Crystal; System; Theory; Remark; Change in the electrostatic potential step (vacuum above minus below) [V]
van der Waals heterostructure of monolayer ZrS2 on polar monolayer Ga2Se3 (α-In2Se3 structure); 1×1 on 1×1 supercell, polar layer strained to match, on reversing its polarization from pointing away from ZrS2 to pointing toward it; r2SCAN+rVV10; "not checked against measurements; rough, as the gap is nearly or fully closed"; 2.212